{"formula": "LaCsTe2", "sg": "R3m", "xc": "PBEsol+D3(BJ)", "hole mass (harmonic mean over directions) [m_e]": 0.646}